Calculated properties

Within MACE-MPA-0 (machine-learned potential), orthorhombic Sn₂NiPd₄In (Amm2) is found to have a ΔE_f of -0.4 eV/atom.